Calculated properties

TASK run on β1-Cu3Al (Fm-3m) (remark: not checked against measurements; the lattice has imaginary phonons at 295 K in one or more functionals) finished: ρ₀ × λ, isotropic constant electron mean free path = 7.22 ×10⁻¹⁶ Ω m²
HISS run on SiO2 on Si0.75Ge0.25(110) strained to Si, Si dangling bond (backed by three Si, a centre of the Pb family) with added F near the interface, 1.0 Å into the Si0.75Ge0.25 from interface 1 (remark: one site in one model; shallow levels aren't counted; a lower structure may be missing) finished: lowest-energy charge state over the entire Si0.75Ge0.25 bandgap = 0.00 e
RPBE run on a single Ru adatom on bare RuAl(110), unreacted with the surface (remark: the same calculation in r2SCAN+rVV10 missed its lab check) finished: binding energy relative to the free atom (positive = bound) = 4.56 eV
optB88-vdW//rev-vdW-DF2 run on the reaction TaF2* → TaF* + F* on Al-terminated Al3Ta(110) (remark: the same calculation in rev-vdW-DF2 missed its lab check; DFT didn't follow the whole path) finished: activation barrier relative to the adsorbed reactant = 0.61 eV
r2SCAN ΔSCF on r2SCAN+rVV10 geometries run on bare TiN(111), ending in Ti, surface N atom (bonded to 6 Ti; 1.1 Å below the surface's top heavy atom; one of 12 alike) (remark: its lab check passed, but had no case like this) finished: N 1s BE (vs. EF, one-point calibration to experiment) = 397.43 eV, N 1s core-level shift with respect to the substrate line = 0.22 eV, N 1s XPS shift due to initial-state effects, measured from the substrate's own peak = 0.15 eV, relaxation contribution to the N 1s chemical shift with respect to the substrate peak = 0.07 eV
r2SCAN+rVV10//rev-vdW-DF2 run on reaction ZrCpCl2* → ZrCpCl* + Cl* on Si-terminated ZrSi2(021) (axes c < a < b) (remark: the same calculation in rev-vdW-DF2 missed its lab check) finished: activation barrier relative to the adsorbed reactant = 0.90 eV
optB88-vdW//rev-vdW-DF2 run on reaction Ru(CH2C(CH)CH2)(CO)3* → Ru(CO)3* + CH2C(CH)CH2* on Ru/Si-terminated CsCl-type RuSi(110) (remark: this method puts whole depositions too far uphill) finished: surface reaction energy ΔE, each adsorbate in its own cell = 0.01 eV
rev-vdW-DF2//r2SCAN+rVV10 run on amorphous SiO2 with 4.1 OH per nm², MoO2Cl2 adsorbed on a full inhibitor layer of bis(dimethylamino)dimethylsilane (bound by SiMe2(NMe2)2 + H* → SiC4H12N* + C2H7N; 2.1 per nm²), less one molecule per cell,, 1.45 nm² cell (remark: not checked against measurements; a better pose may have been missed; one patch of a glass that a learned potential made; the reference layer relaxed to a lower form; the slab has a lower form) finished: molecular adsorption energy, E(surface + molecule) − E(surface) − E(molecule) = -0.56 eV
r2SCAN+rVV10 run on bare Ru(0001), reaction Pt(MeCp)Me3 → C9H15Pt* + H* (dissociative adsorption), 1.01 nm² cell (remark: this method missed its lab check on barriers) finished: forward reaction barrier from the adsorbed state = 0.17 eV, TS energy vs. separated reactants = -1.61 eV, reverse activation barrier Ea(rev) = 0.79 eV, overall energy barrier (largest rise from any state to a later one) = 0.17 eV
ωB97M(2)//PBE0-D3(BJ) run on gas-phase reaction RuCp(allyl)(CO) + NH3 → Ru(allyl)(NH2)(CO) + CpH (remark: not checked against measurements; the saddle lies below the separated products; the barrier from the reactants' complex may be much higher) finished: one-step activation enthalpy at 298 K relative to the separated reactants = 194.2 kJ/mol
LAK on r2SCAN geometries run on am-InGaZnO4, O atom (bonded to 2 In, 1 Ga and 1 Zn; 3.67 Å from the defect) at an O vacancy (charge 0; the missing O was bonded to 1 In, 1 Ga and 1 Zn; nearest metals In at 1.8 Å, Zn at 1.9 Å, Ga at 2.3 Å, In at 2.9 Å and In at 3.5 Å) (remark: such values missed their lab check; a learned potential made the glass) finished: C_Q(¹⁷O) = 1.96 MHz
r2SCAN+rVV10 run on polar o-phase (Pca21) ZrO2 (011) film with 4 layers of metal ions and vacuum on both sides, 1 by 2 cell, polar axis c, positive face gains and negative face loses 1 O²⁻ per 76 Å² cell, face names follow the film's polarization when cut (remark: not checked against measurements) finished: parent-crystal ΔE vs. bulk monoclinic (P21/c) = 34.8 meV per cation
r2SCAN run on nickel monoaluminide (Pm-3m), substitutional Mo on the Al sublattice at an anti-phase boundary on (112), fault vector 1/2[11-1] (remark: not checked against measurements) finished: E_seg at the site nearest the fault plane, negative for binding = -0.717 eV
LDA run on antipolar HfO2 (orthorhombic, Pbca, No. 61) with site occupancies of 3.12% Ta (cation) and 1.56% N (anion), relaxed lattice parameters and positions (zero stress), one Hf31TaO63N SQS, no configurational averaging (remark: not checked against measurements) finished: shortest axis of the pseudocubic unit cell = 4.946 angstrom, bpc (apc ≤ bpc ≤ cpc) = 5.000 angstrom, longest pseudocubic axis = 5.173 angstrom
transition-state theory on rev-vdW-DF2//r2SCAN+rVV10 run on bare W(110), reaction C5HF6O2* + H2O → Hhfac + OH* at a full inhibitor layer of hexafluoroacetylacetone (enol) (bound by Hhfac → C5HO2F6* + ½ H2; 2.0 per nm²), 1.48 nm² cell, gas at 10 Pa (remark: r2SCAN+rVV10 missed its lab check on layers' densities and losses) finished: Arrhenius activation energy of the reaction from the adsorbed state at 250 °C = 0.49 eV, log k (base 10, k in s⁻¹) for the surface reaction from the adsorbed state at 250 °C = 7.6, log10 of the backward rate constant (s⁻¹) at 250 °C = 12.4, activation energy from the local Arrhenius slope for gaseous product desorption at 250 °C = 3.08 eV, log10 k_des (k_des in s⁻¹) for the gaseous product at 250 °C = -9.4, log10 of the reaction probability per surface collision at 250 °C = -21.8
PBE0-D3(BJ)//ωB97X-D3(BJ) run on the gas-phase dissociative electron attachment e⁻ + (CH2SiH3)2 → SiH3CH2CH2SiH2⁻ + H, parent molecule: 1,4-disilabutane (remark: not checked against measurements) finished: 0 K thermochemical threshold energy = 2.41 eV
harmonic transition-state theory on r2SCAN+rVV10//rev-vdW-DF2 run on CH3CCHC(a) → CH2CCHC(a) + H(a) on the Rh(111) facet (remark: the same calculation in rev-vdW-DF2 missed its lab check on barriers; the slab's lower magnetic state isn't used) finished: decadic logarithm of the forward rate coefficient in s⁻¹ at 200 °C = 9.3, decadic logarithm of the forward rate coefficient in s⁻¹ at 300 °C = 9.9, decadic logarithm of the forward rate coefficient in s⁻¹ at 400 °C = 10.3, log10 of the backward rate constant in site⁻¹ s⁻¹ at 300 °C and unit coverages = 7.1
HSEsol run on gallium(III) nitride, rhenium on the gallium site (ReGa), lowest formation energy configuration for each q (remark: not checked against measurements) finished: minimum principal component of the elastic dipole tensor, charge state +1, Fermi level at the valence band maximum (positive for expansion) = 0.5 eV, intermediate principal value of the elastic dipole tensor (positive = expansive) for charge state +1, Fermi level at the VBM = 6.9 eV, elastic dipole tensor, max. principal value (q = +1, EF at VBM, > 0 for expansion) = 8.3 eV
r2SCAN-D4//ωB97X-D3(BJ) run on gas-phase electron-impact dissociative ionization WO2H + e⁻ → O⁺ + W(O)H + 2e⁻ (remark: not checked against measurements) finished: 0 K thermochemical threshold energy = 21.26 eV
r2SCAN+rVV10//rev-vdW-DF2 run on loss of Cl from Al(N(CH3)2)Cl* forming Al(N(CH3)2)* and Cl* over Al3Ti(110) (Al-terminated) (remark: this method puts whole depositions too far uphill) finished: surface reaction energy ΔE, each adsorbate in its own cell = 0.99 eV
PBEsol run on theta-tantalum mononitride (P-6m2), V_N-mediated O_N diffusion, path: the lowest for long-range travel within one plane (remark: not checked against measurements) finished: migration energy barrier = 3.59 eV
r2SCAN-D4//ωB97X-D3(BJ) run on gas-phase reaction CH3CH2OH + SiH(OSiH3)3 → H2 + Si(OSiH3)3(OCH2CH3), second reactant: a molecular model of a hydride; surface modeled: silica (remark: not checked against measurements) finished: activation enthalpy at 298 K relative to the separated reactants on the singlet surface = 92.7 kJ/mol
PBEsol run on Ca-Si co-doped wurtzite AlN with 16.7% Ca and 16.7% Si on the cation sites, (0001) film, -3% epitaxial strain, one Al32Ca8Si8N48 SQS supercell, single-domain state (remark: not checked against measurements) finished: piezoelectric modulus e31 = -0.79 C m⁻², piezoelectric modulus e15 = -0.62 C m⁻², e31,eff of a substrate-clamped thin film = -0.99 C m⁻²
HSE06 ΔSCF on r2SCAN+rVV10 geometries run on β-Si3N4 (0001) facet functionalized with NH2 at 6.0/nm² and NH at 6.0/nm², Hf atom (in C13H17HfO; bonded to O and 10 C, and to N of the surface) of the adsorbed product of the step N-H* + Hf(MeCp)2Me(OMe) → N-Hf(MeCp)2(OMe)* + CH4, areal coverage of 0.67 per square nanometer (remark: its lab check passed, but had no case like this; its calibration, in a metal, may not carry over; the product may have lower forms; less sure for a transition metal in a compound) finished: Hf 4f7/2 BE (vs. E_vac of the adsorbate-free surface, one-point calibration to experiment) = 20.17 eV